DFT results

compound  functional  E_f [eV atom⁻¹]
quadruple perovskite V4Cu3NaO12  DFT (r2SCAN)  -2.03